DFT results

Task: estimate the r2SCAN+rVV10 result for ScV2Ga4 intermetallic (I4/mmm).
Answer: density of states within about 0.2 eV of the Fermi energy 0.456 states/eV per atom

Q: What does PBEsol+SOC give for Fe3Al3Si (iron aluminum silicide) (R-3m)?
A: The density of states within about 0.2 eV of the Fermi energy is 0.786 states/eV per atom.

Q: What does LAK give for HfTiGe (hafnium titanium germanide) (P4/nmm)?
A: The density of states within about 0.2 eV of the Fermi energy is 0.761 states/eV per atom.

Task: estimate the LDA (VWN) result for Au5Cu3 intermetallic (I4mm).
Answer: density of states within about 0.2 eV of the Fermi energy 0.280 states/eV per atom